First-principles data

- Au8Ag3In2 [Cmmm], neutral Ag-on-In antisite, 26-atom cell, from the pure elements: PET-MAD-S 1.6 (machine-learned potential) ΔEf 0.85 eV
- V10Ge7 [P-31m], neutral vanadium antisite on the Ge site (6-fold site), 34-atom cell, V-rich: PET-OMat-S (machine-learned potential) ΔEf 0.46 eV
- Mo3Rh5 [Amm2], Va_Rh⁰ center (site 2 of 3), 32-atom cell, Rh-rich: r²SCAN ΔEf 2.74 eV
- HfZrS2Te2, neutral Hf vacancy in a sheet, 36-atom cell, from the pure elements: AM05 (remark: doubtful: it includes the strain energy of another functional's geometry) ΔEf 5.96 eV
- Pd3Al [I4/mcm], C_i⁰ center, 32-atom cell, Al-rich: GGA-PBEsol (remark: doubtful) ΔEf 0.85 eV
- Y2NiZn7 [P-4m2], Va_Zn⁰ center (site 5 of 5), 30-atom cell, from the pure elements: r²SCAN+rVV10 ΔEf 0.99 eV
- Mo3VS6Se2 [Pm], Se_S⁰ center (site 2 of 6), 24-atom cell, from the pure elements: rev-vdW-DF2 (remark: doubtful: it includes the strain energy of another functional's geometry) ΔEf 0.58 eV
- La2Ir3RhGe4 [P-4m2], Va_La⁰ center, 30-atom cell, from the pure elements: HSE (remark: doubtful: it includes the strain energy of another functional's geometry) ΔEf 5.11 eV
- TaW2 [I4/mmm], Ta_W⁰ center, 27-atom cell, W-rich: HSE (remark: doubtful: it includes the strain energy of another functional's geometry) ΔEf 0.57 eV
- SrTaNO2 [Pm], Va_Ta⁰ center (next to 3 N and 3 O), 30-atom cell, from the pure elements: MACE-MPA-0 (machine-learned potential) ΔEf 7.15 eV
- perovskite CsCaH3 [Pm-3m], neutral Ca vacancy, 40-atom cell, from the pure elements: r²SCAN+D4 (remark: doubtful: it includes the strain energy of another functional's geometry) ΔEf 7.69 eV
- Hf3Ti2C2N3 [R-3m], Ti_Hf⁰ center (next to 6 N), 40-atom cell, from the pure elements: GAM (remark: doubtful: it includes the strain energy of another functional's geometry) ΔEf 0.02 eV